Computed values

- LaBi2Te4I [R3m], (11-20) surface: r2SCAN+rVV10 E_surf 0.6 J/m^2